ZrTiC2 (P4/mmm) / r2SCAN / density of states within about 0.2 eV of the Fermi level 0.136 states/eV per atom / Drude plasma energy (mean over directions) 3.343 eV / Drude plasma energy (in the basal plane) 3.312 eV / Drude plasma energy (along c) 3.405 eV / resistivity times mean free path, ρλ (mean over directions) 28.16 10⁻¹⁶ Ω m² / resistivity times mean free path, ρλ (in the basal plane) 29.01 10⁻¹⁶ Ω m²
AgSr2Br5 (C2/c) / PBEsol / static permittivity 11
Ni2CuAl3 (Cmmm), at 5 GPa / r2SCAN / density of states within about 0.2 eV of the Fermi level 0.251 states/eV per atom
Al4CO4 (Cmc2_1), -0.5% biaxial strain in the (001) plane / HSE06+BSE / refractive index at 589 nm with excitons 1.903 [experiment: unstrained Al4CO4 (orthorhombic): refractive index = 2.01 (at 589 nm, greatest principal value)]
Hg3TeS2 (C2) / PET-OMat-S (machine-learned potential) / volume 31 Å³ per atom
SrGa4O7 (C2/c), +1.6% uniaxial strain along [001], other dimensions held / N12-SX / theoretical band gap 4.6 eV
Ge3SeTe2 (P3m1), -1.2% biaxial strain in the (0001) plane / r2SCAN / energy relative to the unstrained cell 2.224 meV/atom / mean in-plane stress, positive in tension -1.117 GPa
HfTe4 (P4/mcc) / PBEsol / energy of formation -0.5 eV per atom
AuSnSb (F-43m) / HSE06 (remark: without LO-TO splitting) / top optical phonon 92 cm⁻¹
KO2F2 (C2/m) / PBEsol / mean distance from the K site to its 6 nearest neighbours 2.618 Å
Nb7Au (P4/mmm) / optPBE-vdW / volume 18 Å³ per atom
Cd3ZnSe4 (P-4m2) / PBEsol (remark: doubtful) / mean lattice thermal conductivity at 300 K 5.357 W/(m K) / lattice thermal conductivity across the c axis at 300 K 5.557 W/(m K) / lattice thermal conductivity along the c axis at 300 K 4.957 W/(m K) / mean lattice thermal conductivity at 300 K with a single isotope of each element 5.462 W/(m K)